| Crystal | Symmetry | Method | Result |
|---|---|---|---|
| K2TlScBr6 | R3, #146 | r2SCAN+rVV10 | mean K Bader volume 22.6 Å³; mean Tl Bader volume 31.8 Å³; mean Sc Bader volume 10.4 Å³; mean Br Bader volume 42.1 Å³ |
| Cs2Co3RhF12 | C2/m | r2SCAN+U | E_form -2.42 eV atom⁻¹ |
| Ba2AcNbO6 | R-3, #148 | DFT (r2SCAN) | energy separation between the two highest valence bands 0.00 eV |
| Ta4MnSi | P4/mcc, #124 | DFT (r2SCAN) | V_zz(Ta) 10.9 ×10²¹ V/m²; η of the EFG at Ta 0.42; unsigned quadrupole coupling constant (QCC) of Ta 835 MHz; highest NQR transition frequency for Ta 176 MHz; V_zz(Mn) -2.79 ×10²¹ V/m²; η of the EFG at Mn 0.00 |
| Na4NiI6F | Cm, #8 | r2SCAN+U+rVV10 | mean atomic volume 31.7 Å^3/atom |
| ScMg5Ag4 | P4/mmm, #123 | DFT (r2SCAN) | orbital-resolved DOS at E_F for Sc 3d (eV⁻¹ per Sc atom) 1.78; orbital-resolved DOS at E_F for Ag 4d (eV⁻¹ per Ag atom) 0.027 |
| BaAu4Si | Cmcm, #63 | DFT (r2SCAN) | mean imaginary dielectric constant ε₂ due to interband transitions at wavelengths of 800 to 2500 nm 46 |
| Y5GeS4 | I4/m, #87 | DFT (r2SCAN) | Drude plasma energy ħΩ_p 4.86 eV; rms Fermi velocity ⟨v_F²⟩^(1/2) 7.62 ×10⁵ m/s; ρ_0 × λ 16.6 ×10⁻¹⁶ Ω m²; lowest Drude plasma frequency 4.64 eV; maximum plasma energy ħω_p 5.28 eV; resistivity–mean free path product along the best axis 14.2 ×10⁻¹⁶ Ω m² |
| C6H16Cl4N2O4Pd | P-1, #2 | r2SCAN+rVV10 | mean net atomic charge of N from Bader analysis -1.13 e; mean net atomic charge of H from Bader analysis 0.30 e; mean net atomic charge of Pd from Bader analysis 0.67 e; mean net atomic charge of C from Bader analysis 0.67 e; mean net atomic charge of O from Bader analysis -1.24 e; mean net atomic charge of Cl from Bader analysis -0.57 e |
| SrYAu2 | P4/mmm, #123 | DFT (r2SCAN) | real part of the relative permittivity at 633 nm -4.3; imaginary part of the relative permittivity at 633 nm 5.9 |
| Sc3Ge5 | Fdd2, #43 | DFT (r2SCAN) | scandium 3d occupation number per atom 2.0; scandium 3d band centre (filled states only, Fermi level at zero) -2.13 eV; germanium 4s occupation number per atom 1.4; germanium 4s band centre (filled states only, Fermi level at zero) -8.97 eV; germanium 4p occupation number per atom 2.9; germanium 4p band centre (filled states only, Fermi level at zero) -3.65 eV |
| GaAsO3 | Cm, #8 | DFT (r2SCAN) | electron effective mass at 20° from c* 0.36 m_0; electron effective mass m_e* along the b direction 0.38 m_0; electron effective mass at 20° from the a axis 0.41 m_0 |